{"formula": "Hf₃N₄", "sg": "Fd3̄m", "xc": "AM05", "remark": "doubtful: it includes the strain energy of another functional's geometry", "ΔE (vs. I4̄3d phase) [meV atom⁻¹]": 26.37}